[rSCAN] Zn4SeO3 (P-43m) (remark: doubtful: it includes the strain energy of another functional's geometry): mixing energy relative to ZnSe and ZnO in the F-43m structure = 147.1 meV atom⁻¹